A Ga atom (bonded to 4 O; 3.10 Å from the defect) at an O vacancy holding two H (charge +2; as one H on metal and a hydroxyl; the missing O was bonded to 2 Ga and 1 Zn; nearest metals Ga at 2.0 Å, Zn at 2.1 Å, Ga at 2.5 Å, Ga at 3.1 Å and In at 3.4 Å) in amorphous InGaZnO4 was studied in DFT (r2SCAN) (remark: not checked against measurements; a learned potential made the glass; without the cell's charged background, about 0.2 eV higher per unit of positive charge; with the core hole its sign may differ), where its initial-state Ga 1s binding-energy shift (relative to its element's mean in the defect-free film) equals 0.08 eV and its initial-state Ga 1s binding-energy shift (relative to the same atom without the defect) equals 0.09 eV.